Calculated properties

Q: What does RPBE//r²SCAN+rVV10 give for the removal of one surface atom as SiCl4(g) on β-Si3N4(0001) with 6.0 OH and 6.0 NH per nm², in which Cl has replaced 6.0 OH per nm² (surface area of 1.50 nm² per cell) (remark: not checked against measurements; an upper bound; the starting surface has a lower form)?
A: The removal energy (at the easiest site found, with any ligands taken from the surface) is 5.52 eV.

Task: estimate the HSE06//r²SCAN+rVV10 result for the removal of one surface atom as SiCl4(g) on rearranged amorphous SiO2 with free OH groups after adsorption of 5.5 HCl/nm² (surface area of 1.45 nm² per cell) (remark: not checked against measurements; a rebuilt layer, which a real surface needn't reach; an upper bound; one patch of a glass that a learned potential made).
Answer: removal energy (at the easiest site found, with any ligands taken from the surface) 0.89 eV

Q: What does r²SCAN+rVV10 give for the removal of one surface atom as AlF3(g) on AlN(10-10), with one F on each top Al and one H on each top N, after adsorbing 4.3 HF per nm² (surface area of 0.93 nm² per cell) (remark: not checked against measurements; a rebuilt layer, which a real surface needn't reach; an upper bound)?
A: The removal energy (at the easiest site found, with any ligands taken from the surface) is 2.74 eV.

Q: What does rev-vdW-DF2//r²SCAN+rVV10 give for the removal of one surface atom as SiCl2(g) on initially unpassivated, dimerized silicon (100) in the buckled p(2×2) structure, after adsorbing 10.2 chlorine atoms per nm² (surface area of 1.18 nm² per cell) (remark: not checked against measurements; a rebuilt layer, which a real surface needn't reach; an upper bound)?
A: The removal energy (at the easiest site found, with any ligands taken from the surface) is 1.57 eV.

Q: What does RPBE//r²SCAN+rVV10 give for the removal of one surface atom as Cu(g) on clean Cu(111) surface after uptake of 27.3 O atoms/nm² (surface area of 0.66 nm² per cell) (remark: not checked against measurements; a rebuilt layer, which a real surface needn't reach; an upper bound; its electronic state is in doubt)?
A: The removal energy (at the easiest site found, with any ligands taken from the surface) is 3.38 eV.

Q: What does RPBE//r²SCAN+rVV10 give for the removal of one surface atom as GeF4(g) on initially bare Si0.5Ge0.5(100), with buckled dimers (p(2×2)), after adsorbing 8.2 F per nm² (surface area of 1.23 nm² per cell) (remark: not checked against measurements; a rebuilt layer, which a real surface needn't reach; an upper bound; one random arrangement of the alloy)?
A: The removal energy (at the easiest site found, with any ligands taken from the surface) is 5.14 eV.

Task: estimate the RPBE//r²SCAN+rVV10 result for the removal of one surface atom as GaF3(g) on β-Ga2O3(010) prehydroxylated to 5.8 terminal and 5.8 bridging OH per nm² and then modified by exchanging 5.8 OH per nm² for F (surface area of 1.37 nm² per cell) (remark: not checked against measurements; an upper bound).
Answer: removal energy (at the easiest site found, with any ligands taken from the surface) 2.94 eV

Q: What does rev-vdW-DF2//r²SCAN+rVV10 give for the removal of one surface atom as AgI(g) on clean Ag(111) surface after uptake of 6.9 I atoms/nm² (surface area of 0.86 nm² per cell) (remark: not checked against measurements; a rebuilt layer, which a real surface needn't reach; an upper bound)?
A: The removal energy (at the easiest site found, with any ligands taken from the surface) is 1.94 eV.